Calculated properties

At the r²SCAN+rVV10 level, amorphous Zr12.6Hf12.3Al10.2O65 (remark: a learned potential made the glass) shows a density of 6.529 g/cm³, a Young's modulus of 147 GPa, a mean coordination of the cations of 5.98, a mean bond length of 2.052 Å and a formation energy of -3.57 eV/atom.
At the r²SCAN+rVV10 level, amorphous Hf79Al12Sr9 oxide (remark: a learned potential made the glass) shows a density of 8.388 g/cm³, a Young's modulus of 132 GPa, a mean coordination of the cations of 6.25, a mean bond length of 2.140 Å and a formation energy of -3.65 eV/atom.
At the r²SCAN+rVV10 level, amorphous Y23.4Zr9.5Nb3.7O63.4 (remark: a learned potential made the glass) shows a density of 5.278 g/cm³, a Young's modulus of 118 GPa, a mean coordination of the cations of 6.42, a mean bond length of 2.232 Å and a formation energy of -3.70 eV/atom.
At the r²SCAN+rVV10 level, amorphous In15.4Ge7.9Sn6.8Si5.7O64.1 (remark: a learned potential made the glass) shows a density of 5.536 g/cm³, a Young's modulus of 95.8 GPa, a mean coordination of the cations of 5.18, a mean bond length of 2.003 Å and a formation energy of -1.96 eV/atom.
At the r²SCAN+rVV10 level, amorphous La13Sc9.6Ti8.5Zr5.9O62.9 (remark: a learned potential made the glass) shows a density of 5.086 g/cm³, a Young's modulus of 105 GPa, a mean coordination of the cations of 6.28, a mean bond length of 2.236 Å and a formation energy of -3.68 eV/atom.
At the r²SCAN level, amorphous FeWB (atomic ratio Fe:W:B = 74:11:15) (remark: a learned potential made the glass) shows a density of 9.228 g/cm³, a mean coordination of 12.3, a mean bond length of 2.535 Å and a formation energy of 0.132 eV/atom.
At the r²SCAN+rVV10 level, amorphous Al23.5Si13.8O62.8 (remark: a learned potential made the glass) shows a density of 2.808 g/cm³, a Young's modulus of 107 GPa, a mean coordination of the cations of 4.28, a mean bond length of 1.740 Å and a formation energy of -3.09 eV/atom.
At the r²SCAN+rVV10 level, amorphous Al25.1Hf6.8Zr5.6O62.5 (remark: a learned potential made the glass) shows a density of 4.977 g/cm³, a Young's modulus of 158 GPa, a mean coordination of the cations of 5.29, a mean bond length of 1.941 Å and a formation energy of -3.39 eV/atom.
According to r²SCAN+rVV10, amorphous Al61Ca17B14Si8 oxide (remark: a learned potential made the glass) has a density of 2.821 g/cm³, a Young's modulus of 97.0 GPa, a mean coordination of the cations of 4.47, a mean bond length of 1.886 Å and a formation energy of -3.15 eV/atom.
According to r²SCAN+rVV10, amorphous GeAsSeS (atomic ratio Ge:As:Se:S = 32:13:45:10) (remark: a learned potential made the glass) has a density of 4.219 g/cm³, a Young's modulus of 21.3 GPa, a mean coordination of 2.73, a mean bond length of 2.391 Å and a formation energy of -0.154 eV/atom.
At the r²SCAN+rVV10 level, amorphous Zn14.1Ga12.8In9.9Al6O57.2 (remark: a learned potential made the glass) shows a density of 5.357 g/cm³, a Young's modulus of 98.4 GPa, a mean coordination of the cations of 4.52, a mean bond length of 1.973 Å and a formation energy of -2.00 eV/atom.
At the r²SCAN+rVV10 level, amorphous InAsTeSe (atomic ratio In:As:Te:Se = 17:21:9:53) (remark: a learned potential made the glass) shows a density of 5.117 g/cm³, a Young's modulus of 24.8 GPa, a mean coordination of 3.03, a mean bond length of 2.612 Å and a formation energy of -0.238 eV/atom.
According to r²SCAN, Fe$_{0.51}$Co$_{0.21}$Zr$_{0.09}$B$_{0.19}$ glass (remark: a learned potential made the glass) has a density of 7.474 g/cm³, a mean coordination of 12.1, a mean bond length of 2.527 Å and a formation energy of -0.0323 eV/atom.
According to r²SCAN+rVV10, amorphous In23.1Sn10.2Ga4.6O62 (remark: a learned potential made the glass) has a density of 6.629 g/cm³, a Young's modulus of 104 GPa, a mean coordination of the cations of 5.61, a mean bond length of 2.110 Å and a formation energy of -1.80 eV/atom.
According to r²SCAN+rVV10, amorphous Zr–Si–O–N (20.9 at.% Zr, 15.8 at.% Si, 43 at.% O and 20.3 at.% N) (remark: a learned potential made the glass) has a density of 4.452 g/cm³, a Young's modulus of 134 GPa, a mean coordination of the cations of 5.24, a mean bond length of 2.003 Å and a formation energy of -2.67 eV/atom.
According to r²SCAN, amorphous CoCuSiB (atomic ratio Co:Cu:Si:B = 61:9:19:11) (remark: a learned potential made the glass) has a density of 7.646 g/cm³, a mean coordination of 11.9, a mean bond length of 2.449 Å and a formation energy of -0.0565 eV/atom.
According to r²SCAN+rVV10, amorphous Ti29.9Nb3O67.2 (remark: a learned potential made the glass) has a density of 3.975 g/cm³, a Young's modulus of 110 GPa, a mean coordination of the cations of 5.57, a mean bond length of 1.932 Å and a formation energy of -3.24 eV/atom.
At the r²SCAN+rVV10 level, amorphous Hf52Ti26Zr22 oxide (remark: a learned potential made the glass) shows a density of 7.229 g/cm³, a Young's modulus of 138 GPa, a mean coordination of the cations of 6.28, a mean bond length of 2.078 Å and a formation energy of -3.60 eV/atom.
At the r²SCAN level, amorphous CoNiB (atomic ratio Co:Ni:B = 65:14:21) (remark: a learned potential made the glass) shows a density of 8.352 g/cm³, a mean coordination of 12.1, a mean bond length of 2.391 Å and a formation energy of 0.0238 eV/atom.
According to r²SCAN+rVV10, amorphous Ti29.7Zr3.7O66.7 (remark: a learned potential made the glass) has a density of 4.100 g/cm³, a Young's modulus of 125 GPa, a mean coordination of the cations of 5.77, a mean bond length of 1.969 Å and a formation energy of -3.33 eV/atom.
According to r²SCAN+rVV10, amorphous Ta27Te73 oxide (remark: a learned potential made the glass) has a density of 6.103 g/cm³, a Young's modulus of 57.8 GPa, a mean coordination of the cations of 4.52, a mean bond length of 1.960 Å and a formation energy of -1.67 eV/atom.
According to r²SCAN+rVV10, amorphous Zn24.3Ge11.1Al7.2O57.4 (remark: a learned potential made the glass) has a density of 4.740 g/cm³, a Young's modulus of 88.2 GPa, a mean coordination of the cations of 4.34, a mean bond length of 1.903 Å and a formation energy of -1.93 eV/atom.
According to r²SCAN+rVV10, amorphous In18.9Sn11Al7.9O62.2 (remark: a learned potential made the glass) has a density of 6.229 g/cm³, a Young's modulus of 123 GPa, a mean coordination of the cations of 5.51, a mean bond length of 2.071 Å and a formation energy of -2.07 eV/atom.
According to r²SCAN+rVV10, amorphous Zn17.4In17Al9.1O56.5 (remark: a learned potential made the glass) has a density of 5.659 g/cm³, a Young's modulus of 102 GPa, a mean coordination of the cations of 4.75, a mean bond length of 2.029 Å and a formation energy of -2.00 eV/atom.
At the r²SCAN+rVV10 level, amorphous GeS (atomic ratio Ge:S = 42:58) (remark: a learned potential made the glass) shows a density of 3.242 g/cm³, a Young's modulus of 25.8 GPa, a mean coordination of 2.80, a mean bond length of 2.288 Å and a formation energy of -0.231 eV/atom.
According to r²SCAN+rVV10, amorphous Ge5Te50Se45 (remark: a learned potential made the glass) has a density of 5.105 g/cm³, a Young's modulus of 16.4 GPa, a mean coordination of 2.22 and a formation energy of 0.0596 eV/atom.
According to r²SCAN+rVV10, amorphous Hf21.7Ta8.1Al2.6O67.6 (remark: a learned potential made the glass) has a density of 8.738 g/cm³, a Young's modulus of 134 GPa, a mean coordination of the cations of 6.20, a mean bond length of 2.062 Å and a formation energy of -3.50 eV/atom.
At the r²SCAN+rVV10 level, amorphous Si20.9P7.8Zn5.1O66.3 (remark: a learned potential made the glass) shows a density of 2.596 g/cm³, a Young's modulus of 60.2 GPa, a mean coordination of the cations of 4.00, a mean bond length of 1.651 Å and a formation energy of -2.65 eV/atom.
According to r²SCAN, amorphous FeNbB (atomic ratio Fe:Nb:B = 63:16:21) (remark: a learned potential made the glass) has a density of 7.572 g/cm³, a mean coordination of 12.0, a mean bond length of 2.538 Å and a formation energy of 0.0125 eV/atom.
According to r²SCAN+rVV10, amorphous Zr16.3Ti10.7Hf3.8Mg3.8O65.4 (remark: a learned potential made the glass) has a density of 5.351 g/cm³, a Young's modulus of 138 GPa, a mean coordination of the cations of 6.18, a mean bond length of 2.072 Å and a formation energy of -3.51 eV/atom.
At the r²SCAN+rVV10 level, amorphous SbTe (atomic ratio Sb:Te = 53:47) (remark: a learned potential made the glass) shows a density of 5.942 g/cm³, a Young's modulus of 23.0 GPa and a formation energy of 0.0353 eV/atom.
According to r²SCAN+rVV10, amorphous Ta16.6Ga8.3Ti7O68.1 (remark: a learned potential made the glass) has a density of 6.378 g/cm³, a Young's modulus of 92.3 GPa, a mean coordination of the cations of 5.25, a mean bond length of 1.940 Å and a formation energy of -2.85 eV/atom.